Computed values

With PBEsol + Landauer transport, we obtain for the asymmetric 40.5° grain boundary (5 -14 3)/(-5 -13 6) (Σ23) in bcc W (remark: the same calculation in r2SCAN missed its lab check) a Sharvin-corrected specific resistance of 1.40 fΩ m², a mean electron reflectance with the (5 1̄4 3) grain as the incident side of 57.2 %, a mean electron reflectance with the (5̄ 1̄3 6) grain as the incident side of 56.4 % and a G/A (Landauer) of 0.4052 ×10¹⁵ S/m².
Calculations on atomic S/Ir(111), clean surface (0.98/nm² coverage) with vdW-DF2 (remark: the same calculation in r2SCAN+rVV10 missed its lab check) yield an energy of adsorption, negative when adsorption is favorable of -4.51 eV.
With r2SCAN+rVV10, we obtain for a C atom (in C2H2; bonded to H and C, and to 3 Mo of the surface; one of 2 alike) of reacted C2H4 (split into C2H2 (on Mo) and 2 × H (on Mo)) on Mo(110) (clean surface) (adsorption density 0.89 nm⁻²) (remark: other products may be lower) a C-H bond distance of 1.09 Å, a carbon–carbon bond length of 1.45 Å, a smallest r(C–Mo) to a substrate atom of 2.19 Å, a length of the longest bond from carbon to surface molybdenum of 2.27 Å and a height along the surface normal, measured from the adsorbate-free slab's topmost heavy atom of 1.5 Å.
Calculations on an oxygen atom occupying an arsenic lattice site next to hydrogen at an interstitial site in B3 aluminum arsenide (defect charge 0, Cs point symmetry) with RPBE at r2SCAN's lattice (remark: further local modes may be missing) yield a d_min(H–Al) at the defect (64-atom host supercell, 1 k-point) of 1.691 Å and an O–Al separation averaged over 2 neighbours of the defect's oxygen atom (64-site supercell, single-k-point sampling) of 1.884 Å.
With B2GP-PLYP-D3(BJ)//ωB97X-D3(BJ), we obtain for gaseous ZnClI (name: chloroiodozinc) a first vertical ionization energy of 10.06 eV.
With r2SCAN+rVV10, we obtain for the reaction S(g) → S(surface) on initially bare Al(111), after adsorbing 14.5 S per nm² (0.83 nm² cell) (remark: this method missed its lab check; a rebuilt layer, which a real surface needn't reach) an integral reaction energy at this coverage, averaged from zero coverage of -5.06 eV.
Calculations on CH₃O(ads) → HCHO(ads) + H(ads) on the Ru(101̄1) surface with harmonic transition-state theory on optB88-vdW//rev-vdW-DF2 (remark: the same calculation in rev-vdW-DF2 missed its lab check on barriers) yield a log10 of the forward rate constant in s⁻¹ at 200 °C of 5.4, a log10 of the forward rate constant in s⁻¹ at 300 °C of 6.6, a log10 of the forward rate constant in s⁻¹ at 400 °C of 7.5 and a log10 of the reverse rate coefficient in s⁻¹ per surface site at 300 °C, for unit coverages of the reacting species of 4.1.
With r2SCAN with spin–orbit coupling, we obtain for ZnYGe in No. 194 (relaxed using the r2SCAN functional) an areal ballistic conductance for transport normal to the (0001) plane of 0.131 ×10¹⁵ S/m², an areal ballistic conductance for transport normal to the (101̄0) plane of 0.205 ×10¹⁵ S/m², an areal ballistic conductance for transport normal to the (112̄0) plane of 0.203 ×10¹⁵ S/m² and an areal ballistic conductance for transport normal to the (101̄1) plane of 0.204 ×10¹⁵ S/m².